{"formula": "lithium calcium borate (LiCaBO3)", "sg": "Pbca", "xc": "r2SCAN shifted to the HSE06 gap", "direct-transition absorption onset at α = 1 × 10⁴ cm⁻¹ [eV]": 7.54, "calculated absorption edge offset above E_g [eV]": 0.50, "direct-transition absorption onset at α = 10 × 10⁴ cm⁻¹ [eV]": 8.06, "linear absorption coefficient (direct transitions, 589 nm) [per μm]": 0.00, "ideal solar cell efficiency η (thickness L = 0.5 μm, direct absorption) [%]": 0.0}
{"formula": "Rb3ScNb2O8", "sg": "P-3m1", "xc": "r2SCAN shifted to the HSE06 gap", "direct-transition absorption onset at α = 1 × 10⁴ cm⁻¹ [eV]": 5.76, "calculated absorption edge offset above E_g [eV]": 0.14, "direct-transition absorption onset at α = 10 × 10⁴ cm⁻¹ [eV]": 6.19, "linear absorption coefficient (direct transitions, 589 nm) [per μm]": 0.00, "ideal solar cell efficiency η (thickness L = 0.5 μm, direct absorption) [%]": 0.0}
{"formula": "bismuth orthovanadate (BiVO4)", "sg": "C2/c", "xc": "r2SCAN shifted to the HSE06 gap+SOC", "direct-transition absorption onset at α = 1 × 10⁴ cm⁻¹ [eV]": 4.22, "calculated absorption edge offset above E_g [eV]": 0.04, "direct-transition absorption onset at α = 10 × 10⁴ cm⁻¹ [eV]": 4.44, "linear absorption coefficient (direct transitions, 589 nm) [per μm]": 0.00, "ideal solar cell efficiency η (thickness L = 0.5 μm, direct absorption) [%]": 0.0}
{"formula": "Ca5V3O13", "sg": "P6_3/m", "xc": "r2SCAN shifted to the HSE06 gap", "direct-transition absorption onset at α = 1 × 10⁴ cm⁻¹ [eV]": 3.48, "calculated absorption edge offset above E_g [eV]": 0.05, "direct-transition absorption onset at α = 10 × 10⁴ cm⁻¹ [eV]": 5.92, "linear absorption coefficient (direct transitions, 589 nm) [per μm]": 0.00, "ideal solar cell efficiency η (thickness L = 0.5 μm, direct absorption) [%]": 1.1}
{"formula": "FrMnCmSe3", "sg": "Cmcm", "xc": "r2SCAN+rVV10 shifted to the HSE06 gap", "direct-transition absorption onset at α = 1 × 10⁴ cm⁻¹ [eV]": 3.14, "calculated absorption edge offset above E_g [eV]": 0.20, "direct-transition absorption onset at α = 10 × 10⁴ cm⁻¹ [eV]": 3.41, "linear absorption coefficient (direct transitions, 589 nm) [per μm]": 0.00, "ideal solar cell efficiency η (thickness L = 0.5 μm, direct absorption) [%]": 3.2}
{"formula": "C9H11NO3S", "sg": "P21/m", "xc": "r2SCAN+rVV10 shifted to the HSE06 gap", "direct-transition absorption onset at α = 1 × 10⁴ cm⁻¹ [eV]": 3.86, "calculated absorption edge offset above E_g [eV]": 0.03, "direct-transition absorption onset at α = 10 × 10⁴ cm⁻¹ [eV]": 3.95, "linear absorption coefficient (direct transitions, 589 nm) [per μm]": 0.00, "ideal solar cell efficiency η (thickness L = 0.5 μm, direct absorption) [%]": 0.1}
{"formula": "Gd5As2O10Cl", "sg": "C2/m", "xc": "r2SCAN shifted to the HSE06 gap", "direct-transition absorption onset at α = 1 × 10⁴ cm⁻¹ [eV]": 4.52, "calculated absorption edge offset above E_g [eV]": 0.04, "direct-transition absorption onset at α = 10 × 10⁴ cm⁻¹ [eV]": 4.69, "linear absorption coefficient (direct transitions, 589 nm) [per μm]": 0.00, "ideal solar cell efficiency η (thickness L = 0.5 μm, direct absorption) [%]": 0.0}
{"formula": "BaAg2F6", "sg": "C2/c", "xc": "r2SCAN shifted to the HSE06 gap", "direct-transition absorption onset at α = 1 × 10⁴ cm⁻¹ [eV]": 3.11, "calculated absorption edge offset above E_g [eV]": 0.05, "direct-transition absorption onset at α = 10 × 10⁴ cm⁻¹ [eV]": 3.11, "linear absorption coefficient (direct transitions, 589 nm) [per μm]": 0.00, "ideal solar cell efficiency η (thickness L = 0.5 μm, direct absorption) [%]": 1.8}
{"formula": "Bi2TeO6", "sg": "Cmce", "xc": "r2SCAN shifted to the HSE06 gap", "direct-transition absorption onset at α = 1 × 10⁴ cm⁻¹ [eV]": 3.53, "calculated absorption edge offset above E_g [eV]": 0.69, "direct-transition absorption onset at α = 10 × 10⁴ cm⁻¹ [eV]": 4.12, "linear absorption coefficient (direct transitions, 589 nm) [per μm]": 0.00, "ideal solar cell efficiency η (thickness L = 0.5 μm, direct absorption) [%]": 1.2}
{"formula": "SiH2S", "sg": "Pmmn", "xc": "r2SCAN+rVV10 shifted to the HSE06 gap", "direct-transition absorption onset at α = 1 × 10⁴ cm⁻¹ [eV]": 5.17, "calculated absorption edge offset above E_g [eV]": 0.83, "direct-transition absorption onset at α = 10 × 10⁴ cm⁻¹ [eV]": 6.60, "linear absorption coefficient (direct transitions, 589 nm) [per μm]": 0.00, "ideal solar cell efficiency η (thickness L = 0.5 μm, direct absorption) [%]": 0.0}
{"formula": "NaOsF8", "sg": "P4/nmm", "xc": "r2SCAN shifted to the HSE06 gap", "direct-transition absorption onset at α = 1 × 10⁴ cm⁻¹ [eV]": 2.85, "calculated absorption edge offset above E_g [eV]": 0.03, "direct-transition absorption onset at α = 10 × 10⁴ cm⁻¹ [eV]": 2.87, "linear absorption coefficient (direct transitions, 589 nm) [per μm]": 0.00, "ideal solar cell efficiency η (thickness L = 0.5 μm, direct absorption) [%]": 1.7}
{"formula": "C10H24N2O4", "sg": "C2/m", "xc": "r2SCAN+rVV10 shifted to the HSE06 gap", "direct-transition absorption onset at α = 1 × 10⁴ cm⁻¹ [eV]": 6.55, "calculated absorption edge offset above E_g [eV]": 1.19, "direct-transition absorption onset at α = 10 × 10⁴ cm⁻¹ [eV]": 6.82, "linear absorption coefficient (direct transitions, 589 nm) [per μm]": 0.00, "ideal solar cell efficiency η (thickness L = 0.5 μm, direct absorption) [%]": 0.0}
{"formula": "NaLi2RhCl6", "sg": "R3", "xc": "r2SCAN shifted to the HSE06 gap", "direct-transition absorption onset at α = 1 × 10⁴ cm⁻¹ [eV]": 3.52, "calculated absorption edge offset above E_g [eV]": 0.05, "direct-transition absorption onset at α = 10 × 10⁴ cm⁻¹ [eV]": 3.69, "linear absorption coefficient (direct transitions, 589 nm) [per μm]": 0.00, "ideal solar cell efficiency η (thickness L = 0.5 μm, direct absorption) [%]": 1.2}
{"formula": "CsSrBr3", "sg": "Pnma", "xc": "r2SCAN+rVV10 shifted to the HSE06 gap", "direct-transition absorption onset at α = 1 × 10⁴ cm⁻¹ [eV]": 5.92, "calculated absorption edge offset above E_g [eV]": 0.06, "direct-transition absorption onset at α = 10 × 10⁴ cm⁻¹ [eV]": 6.63, "linear absorption coefficient (direct transitions, 589 nm) [per μm]": 0.00, "ideal solar cell efficiency η (thickness L = 0.5 μm, direct absorption) [%]": 0.0}
{"formula": "Na2ZnGeBr6", "sg": "R3", "xc": "r2SCAN+rVV10 shifted to the HSE06 gap", "direct-transition absorption onset at α = 1 × 10⁴ cm⁻¹ [eV]": 4.23, "calculated absorption edge offset above E_g [eV]": 0.10, "direct-transition absorption onset at α = 10 × 10⁴ cm⁻¹ [eV]": 4.48, "linear absorption coefficient (direct transitions, 589 nm) [per μm]": 0.00, "ideal solar cell efficiency η (thickness L = 0.5 μm, direct absorption) [%]": 0.0}
{"formula": "Ag2CuZnF6", "sg": "P2_1/c", "xc": "r2SCAN shifted to the HSE06 gap", "direct-transition absorption onset at α = 1 × 10⁴ cm⁻¹ [eV]": 3.69, "calculated absorption edge offset above E_g [eV]": 0.00, "direct-transition absorption onset at α = 10 × 10⁴ cm⁻¹ [eV]": 5.76, "linear absorption coefficient (direct transitions, 589 nm) [per μm]": 0.00, "ideal solar cell efficiency η (thickness L = 0.5 μm, direct absorption) [%]": 0.5}